{"formula": "orthorhombic FeCoPd2", "sg": "Pmmm", "xc": "r²SCAN", "net spin moment [μB/atom]": 1.49}
{"formula": "trigonal InGa2As2Sb", "sg": "P3m1", "case": "neutral indium-on-arsenic antisite (next to 1 Ga and 3 In), 24-site supercell", "xc": "PBE+D3(BJ)", "DOS near E_F (about ±0.4 eV) [states/eV per atom]": 0.167}
{"formula": "orthorhombic AlBN2", "sg": "Amm2", "xc": "rVV10", "average volume per atom [Å^3/atom]": 11.2}
{"formula": "ZrO2", "case": "thin film exposing the (100) face, ≈9-Å-thick layer", "xc": "LDA", "E_vac − E_CBM [eV]": 2.49}